Simulation summary

orthorhombic Au6Sn3Bi [Cmc21, #36], (010) surface, 10.8 Å film | DFT-r2SCAN (remark: doubtful) | density of states N(E) averaged over approximately EF ± 0.2 eV 0.292 states/eV per atom
ScNbRuRh [F-43m], (110) surface, 6.7 Å film | DFT-r2SCAN | density of states N(E) averaged over approximately EF ± 0.2 eV 0.667 states/eV per atom
θ-Al2Cu [I4/mcm], (101) surface, 5.6 Å film | DFT-PBEsol | density of states N(E) averaged over approximately EF ± 0.2 eV 0.416 states/eV per atom
OsAl, (110) film, about 11 Å thick, with Ir for the outermost Os | PBEsol+SOC | density of states N(E) averaged over approximately EF ± 0.2 eV 0.618 states/eV per atom
hexagonal Nb2GaN [P63/mmc, #194] | optPBE-vdW | density of states N(E) averaged over approximately EF ± 0.2 eV 0.423 states/eV per atom
tetragonal NbCuAl [I4mm, #107] | HISS | density of states N(E) averaged over approximately EF ± 0.2 eV 0.301 states/eV per atom | mean Fermi speed 6.533 10⁵ m/s
Pt2PdTe6, (11-20) film, about 10 Å thick ({10-10} on the underlying hexagonal axes) | DFT-HSE06 (remark: doubtful) | density of states N(E) averaged over approximately EF ± 0.2 eV 0.201 states/eV per atom
tetragonal IrCo2Al [P4/mmm, #123] | DFT-PBEsol | density of states N(E) averaged over approximately EF ± 0.2 eV 1.273 states/eV per atom | mean Fermi speed 2.481 10⁵ m/s | G_VRH 139.4 GPa | E_Hill 351.7 GPa | elastic stiffness constant C11 489.4 GPa | elastic stiffness constant C12 95.52 GPa
cubic VRu3 [Pm-3m, #221] | DFT-r2SCAN | density of states N(E) averaged over approximately EF ± 0.2 eV 1.111 states/eV per atom | mean Fermi speed 4.623 10⁵ m/s
tetragonal ScRu2P2 [I4/mmm, #139], (100) surface, 4.0 Å film | DFT (LDA) | density of states N(E) averaged over approximately EF ± 0.2 eV 0.836 states/eV per atom
hexagonal Ru5Ir [P-62m, #189], (10-10) surface, 16.2 Å film | DFT-r2SCAN | density of states N(E) averaged over approximately EF ± 0.2 eV 1.147 states/eV per atom
orthorhombic Ti3Ir2NiInAl2 [Amm2, #38], (010) surface, 18.7 Å film | DFT-r2SCAN | density of states N(E) averaged over approximately EF ± 0.2 eV 0.571 states/eV per atom
rhombohedral Ti3N [R-3c, #167], (10-10) surface, 7.3 Å film | DFT-r2SCAN | density of states N(E) averaged over approximately EF ± 0.2 eV 0.828 states/eV per atom
tetragonal MgSc3Pd2 [P4/mmm, #123], (110) surface, 9.5 Å film | r2SCAN+D3(BJ)-ATM | density of states N(E) averaged over approximately EF ± 0.2 eV 0.869 states/eV per atom
Pt5Al [Cmmm], (010) surface, 11.7 Å film | DFT-PBEsol (remark: doubtful) | density of states N(E) averaged over approximately EF ± 0.2 eV 0.785 states/eV per atom
monoclinic Nb2Mo2CN3 [P2/m, #10], (110) surface, 10.2 Å film | HSEsol | density of states N(E) averaged over approximately EF ± 0.2 eV 0.311 states/eV per atom
trigonal AuIn2SnBi [P3m1, #156], (11-20) surface, 6.8 Å film | r2SCAN+SOC | density of states N(E) averaged over approximately EF ± 0.2 eV 0.358 states/eV per atom
Co3Pt5 [P4/mmm], (110) surface, 5.7 Å film | DFT-HSE06 (remark: doubtful: the cells may be in different spin or electronic states, so their differences needn't come from the stated change) | density of states N(E) averaged over approximately EF ± 0.2 eV 0.381 states/eV per atom | spin polarisation in the vicinity of the Fermi level -17.83 % | largest single-site spin moment (m_max) 2.559 μ_B
rhombohedral SrCoNi2 [R-3m, #166], (11-20) surface, 6.0 Å film | DFT (LDA) | density of states N(E) averaged over approximately EF ± 0.2 eV 1.418 states/eV per atom | spin polarisation in the vicinity of the Fermi level -60.76 % | largest single-site spin moment (m_max) 1.668 μ_B
monoclinic IrCo2Cu2Al5 [C2/m, #12], (010) surface, 8.0 Å film | DFT-PBEsol | density of states N(E) averaged over approximately EF ± 0.2 eV 0.598 states/eV per atom
tetragonal In4SbSe3 [I4/mmm, #139], (100) surface, 11.8 Å film | DFT (LDA) | density of states N(E) averaged over approximately EF ± 0.2 eV 0.342 states/eV per atom
Hf2NiZnN [P4/nmm], (100) surface, 8.5 Å film | r2SCAN+SOC | density of states N(E) averaged over approximately EF ± 0.2 eV 0.364 states/eV per atom
rhombohedral AgCrTe2 [R-3m, #166], (10-10) surface, 3.4 Å film | WC | density of states N(E) averaged over approximately EF ± 0.2 eV 0.607 states/eV per atom | spin polarisation in the vicinity of the Fermi level 77.70 % | largest single-site spin moment (m_max) 3.709 μ_B
rhombohedral AlSnS2 [R-3m, #166], (11-20) surface, 3.5 Å film | SCAN+rVV10 | density of states N(E) averaged over approximately EF ± 0.2 eV 0.188 states/eV per atom